ZrZn3 (P6_3/mmc) by GGA-PBEsol (remark: doubtful: the cell and its end members may not have kept one structure) -> energy of mixing from Zr and Zn in the P63/mmc structure -306.3 meV/atom